compound & symmetry & case & functional & remark & surface energy [J m-2] \\
\hline
zinc oxide & - & (101̄0) face, 8.4 Å thick & DFT-PBEsol & - & 0.99 \\
MoGeSi & Fdd2 & (010) surface, 11.0 Å film & DFT-PBEsol & - & 1.71 \\
FeCoNi & P3m1 & (11-20) surface, 6.3 Å film & PET-OMat-S (machine-learned potential) & - & 2.37 \\
NiCoPtAl₃ & P4mm & (110) face, 6.1 Å thick & DFT-PBE & - & 1.63 \\
L12 Ni₃Pd & - & (111) face, 4.2 Å thick & DFT-PBE & - & 1.68 \\
PtCu₄ & Immm & (001) face, 13.2 Å thick & MEAM (force field) & - & 1.37 \\
aluminum antimonide & - & (110) face, 6.6 Å thick & revPBE+D3 & doubtful: it includes the strain energy of another functional's geometry & 0.77 \\
LiAsSe2 & Cc & (010) surface, 5.4 Å film & PET-OMat-S (machine-learned potential) & - & 0.09 \\